[transition-state theory on HSE06-D3(BJ)//r2SCAN+rVV10] α-quartz SiO2(0001) with 9.7 geminal silanols per nm², etch step (*O)2Si(OH)2 + HBr(g) → (*O)2SiBr(OH) + H2O(g) (HBr replacing OH), 1.44 nm² cell (remark: r2SCAN+rVV10 missed its lab check on barriers): log10 of the rate of crossing the barrier in s⁻¹ (from the gas at 1 Torr, per free site, 25 °C) = -12.5, log10 of the rate of crossing the barrier in s⁻¹ (from the gas at 1 Torr, per free site, 250 °C) = -6.2, log10 of the rate of crossing the barrier in s⁻¹ (from the gas at 1 Torr, per free site, 600 °C) = -2.8, log10 of the rate constant of crossing the barrier in s⁻¹ (from the adsorbed state, 25 °C) = -6.8, log10 of the rate constant of crossing the barrier in s⁻¹ (from the adsorbed state, 250 °C) = 1.1, log10 of the rate constant of crossing the barrier in s⁻¹ (from the adsorbed state, 600 °C) = 5.2
[transition-state theory on rev-vdW-DF2//r2SCAN+rVV10] otherwise Cl-passivated Si(001)-2×1 surface, reaction AsH3(g) → AsH2* + H* (dissociative adsorption) at the two atoms of one dimer (bare Si and bare Si), 2.36 nm² simulation cell (remark: r2SCAN+rVV10 missed its lab check on barriers): log10 of the rate of crossing the barrier in s⁻¹ (from the gas at 1 Torr, per free site, 800 °C) = 4.5, log10 of the rate of crossing the barrier in s⁻¹ (from the gas at 1 Torr, per free site, 1000 °C) = 4.3, log10 of the rate constant of crossing the barrier in s⁻¹ (from the adsorbed state, 400 °C) = 9.3, log10 of the rate constant of crossing the barrier in s⁻¹ (from the adsorbed state, 600 °C) = 10.1, log10 of the rate constant of crossing the barrier in s⁻¹ (from the adsorbed state, 800 °C) = 10.6, log10 of the rate constant of crossing the barrier in s⁻¹ (from the adsorbed state, 1000 °C) = 10.9